r²SCAN gives the (11-20) Ba1 Ir1 O6 Sc1 surface [P312] (film thickness 10.6 Å) a conduction band minimum below the vacuum level of 5.01 eV.

HSEsol predicts that the (11-20) Se1 Te1 Tl1 Y1 surface [P-6m2] (film thickness 10.5 Å) has a conduction band minimum below the vacuum level of 2.67 eV.

HSEsol predicts that the (001) Ca1 P1 Zn1 surface [C2/m] (film thickness 12.5 Å) has a conduction band minimum below the vacuum level of 1.91 eV.

r²SCAN gives the (010) N2 S2 Se1 Y4 surface [C2/m] (film thickness 7.6 Å) a conduction band minimum below the vacuum level of 2.55 eV.

GGA-PBEsol predicts that the (11-20) surface of CsGeBiBr6 [P312] (10.9 Å film) has a conduction band minimum below the vacuum level of 3.61 eV.

r²SCAN gives the (11-20) B1 Ga2 P3 surface [P3m1] (film thickness 3.6 Å) a conduction band minimum below the vacuum level of 3.83 eV.

TASK gives a 2D sheet of H1 S2 Ta1 [R3m] (2 layers thick) a conduction band minimum below the vacuum level of 3.78 eV.

DFT-LDA gives the (010) ordered InAs₀.₄Sb₀.₆ surface [Cm] (film thickness 6.7 Å) a conduction band minimum below the vacuum level of 4.57 eV.

r²SCAN predicts that the (10-10) Cs2 I6 Th1 surface [P-3m1] (film thickness 21.7 Å) has a conduction band minimum below the vacuum level of 2.37 eV.

GAM predicts that a sheet of MgBi2Te4 [R-3m] (1 layer) has a conduction band minimum below the vacuum level of 3.87 eV.

GGA-PBEsol predicts that the (11-20) Au1 Cl1 Cs1 Rb1 surface [R3m] (film thickness 9.6 Å) has a conduction band minimum below the vacuum level of 1.83 eV.

GGA-PBEsol gives the (11-20) surface of Cd2HgO3 [R-3m] (3.4 Å film) a conduction band minimum below the vacuum level of 4.33 eV.

DFT-LDA gives the (001) surface of KInS [Cmcm] (9.0 Å film) a conduction band minimum below the vacuum level of 2.82 eV.

r²SCAN predicts that the (11-20) Ca1 Cl6 Sb1 Tl1 surface [P312] (film thickness 7.0 Å) has a conduction band minimum below the vacuum level of 3.49 eV.

HISS gives the (11-20) α-gallium(III) oxide surface (film thickness 7.5 Å) a conduction band minimum below the vacuum level of 4.53 eV. In the lab, Ga2O3 (C2/m) shows an electron affinity of 4 eV (approximate).

SOGGA gives the (110) gallium vanadate surface [Cmcm] (film thickness 9.2 Å) a conduction band minimum below the vacuum level of 3.63 eV.